r2SCAN+D3(BJ) run on ordered W₀.₅Mo₀.₅S₂ [Cm], -1.2% isotropic strain within the (100) plane finished: volume = 17.6 Å³ per atom
r2SCAN+D3(BJ) run on Al2NP [P3m1] finished: volume = 13.6 Å³ per atom